The neutral Cu vacancy (site 3 of 3) in Mg-Cu-Ga compound Mg2Cu5Ga4 (#69) (33-atom supercell, elemental reference states) was studied in DFT (r2SCAN), where its defect formation enthalpy ΔHf equals 0.70 eV.